DFT results

amorphous Si55Ca18Mg18Al9 oxynitride with 15% N
functional: r²SCAN with HSE06's shift
remark: a learned potential made the glass
calculated Tauc gap: 5.80 eV
index of refraction (n) for 633 nm light: 1.665

Zn0.53In0.47O1.235 glass
functional: DFT (r2SCAN)
remark: a learned potential made the glass
static relative permittivity εr: 14.4

amorphous Ge17Se83
functional: r²SCAN with HSE06's shift
remark: a learned potential made the glass; this method failed a lab check: Tauc gap, between like materials
calculated Tauc gap: 1.74 eV

amorphous In71Hf29 oxide
functional: DFT (r2SCAN)
remark: a learned potential made the glass
static relative permittivity εr: 17.8

amorphous Ta35Te65 oxide
functional: DFT (r2SCAN)
remark: a learned potential made the glass
static relative permittivity εr: 19.6

amorphous Zr36La26Si26Al12 oxide
functional: DFT (r2SCAN)
remark: a learned potential made the glass
static relative permittivity εr: 15.6

amorphous C42Si35H23 at 2.383 g/cm³
functional: DFT (r2SCAN)
remark: a learned potential made the glass
static relative permittivity εr: 8.77

Si–N–H glass (43 at.% Si, 42 at.% N and 15 at.% H, 2.571 g/cc)
functional: r²SCAN with HSE06's shift
remark: a learned potential made the glass; this method failed a lab check: refractive index
index of refraction (n) for 633 nm light: 2.224

LaGeNbTiOx glass (La:Ge:Nb:Ti = 45:23:20:12)
functional: r²SCAN+rVV10
remark: a learned potential made the glass
dens.: 5.323 g/cm3
elastic modulus (E): 78.1 GPa
avg. CN of cations: 6.06
average bond length: 2.227 Å
ΔE_form: -3.10 eV atom⁻¹

In0.61Zn0.2Sn0.19O1.495 glass
functional: DFT (r2SCAN)
remark: a learned potential made the glass
static relative permittivity εr: 15.8

Sn0.57Ga0.27Zn0.16O1.705 glass
functional: r²SCAN with HSE06's shift
remark: a learned potential made the glass
index of refraction (n) for 633 nm light: 2.027

Y0.86Hf0.14O1.57 glass
functional: r²SCAN with HSE06's shift
remark: a learned potential made the glass
calculated Tauc gap: 5.37 eV
index of refraction (n) for 633 nm light: 1.994

Ta0.66Hf0.13Si0.12Zr0.09O2.33 glass
functional: DFT (r2SCAN)
remark: a learned potential made the glass
static relative permittivity εr: 17.2

As28Ge37Sb5Te30 glass
functional: r²SCAN with HSE06's shift
remark: a learned potential made the glass; this method failed a lab check: Tauc gap, between like materials
calculated Tauc gap: 0.447 eV

HfAlSiOxNy glass (Hf:Al:Si = 55:25:20, O:N = 72:28)
functional: r²SCAN+rVV10
remark: a learned potential made the glass
dens.: 7.076 g/cm3
elastic modulus (E): 157 GPa
avg. CN of cations: 5.26
average bond length: 2.000 Å
ΔE_form: -2.84 eV atom⁻¹

Sn0.44Zn0.29In0.27O1.575 glass
functional: r²SCAN with HSE06's shift
remark: a learned potential made the glass
index of refraction (n) for 633 nm light: 2.103

Zr0.54Ta0.34Sc0.12O2.11 glass
functional: r²SCAN with HSE06's shift
remark: a learned potential made the glass
calculated Tauc gap: 4.95 eV
index of refraction (n) for 633 nm light: 2.146

As25Ge38Se37 glass
functional: DFT (r2SCAN)
remark: a learned potential made the glass
static relative permittivity εr: 17.8

Al0.57Ti0.29Hf0.14O1.715 glass
functional: DFT (r2SCAN)
remark: a learned potential made the glass
static relative permittivity εr: 15.6

amorphous Si86Ba9Al5 oxynitride with 65% N
functional: r²SCAN with HSE06's shift
remark: a learned potential made the glass
calculated Tauc gap: 4.84 eV
index of refraction (n) for 633 nm light: 1.871

Ta0.64Hf0.36O2.32 glass
functional: r²SCAN with HSE06's shift
remark: a learned potential made the glass
calculated Tauc gap: 4.79 eV
index of refraction (n) for 633 nm light: 2.056

amorphous Si70Sr15Ti15 oxide
functional: r²SCAN with HSE06's shift
remark: a learned potential made the glass
calculated Tauc gap: 4.27 eV
index of refraction (n) for 633 nm light: 1.632

As19Ge17S5Se59 glass
functional: DFT (r2SCAN)
remark: a learned potential made the glass
static relative permittivity εr: 8.90

Sb15Te85 glass
functional: a learned potential
dens.: 6.072 g/cm3
atom density: 28.86 atoms/nm³
average coordination number: 3.05

SiCaOxNy glass (Si:Ca = 92:8, O:N = 24:76)
functional: DFT (r2SCAN)
remark: a learned potential made the glass
static relative permittivity εr: 8.75

Ge13S49Te38 glass
functional: r²SCAN+rVV10
remark: a learned potential made the glass
dens.: 4.017 g/cm3
elastic modulus (E): 17.2 GPa
average coordination number: 2.35
average bond length: 2.416 Å
ΔE_form: -0.0297 eV atom⁻¹

amorphous Si59Al41 oxynitride with 51% N
functional: DFT (r2SCAN)
remark: a learned potential made the glass
static relative permittivity εr: 7.42

Si–H glass (57 at.% Si and 43 at.% H, 1.748 g/cc)
functional: r²SCAN+rVV10
remark: a learned potential made the glass
elastic modulus (E): 42.9 GPa
average coordination number: 3.99
average bond length: 2.344 Å
ΔE_form: 0.162 eV atom⁻¹
P: 0.79 GPa

Ge0.8Pb0.2O1.8 glass
functional: r²SCAN+rVV10
remark: a learned potential made the glass
dens.: 4.997 g/cm3
elastic modulus (E): 46.3 GPa
avg. CN of cations: 4.38
average bond length: 1.937 Å
ΔE_form: -1.69 eV atom⁻¹

amorphous As29Se59Te12
functional: r²SCAN+rVV10
remark: a learned potential made the glass
dens.: 4.607 g/cm3
elastic modulus (E): 15.2 GPa
average coordination number: 2.31
average bond length: 2.461 Å
ΔE_form: 0.00347 eV atom⁻¹

amorphous Si59Sr24B17 oxynitride with 54% N
functional: r²SCAN with HSE06's shift
remark: a learned potential made the glass
calculated Tauc gap: 4.85 eV
index of refraction (n) for 633 nm light: 1.792

In0.77Mg0.16Al0.07O1.42 glass
functional: r²SCAN with HSE06's shift
remark: a learned potential made the glass
index of refraction (n) for 633 nm light: 2.049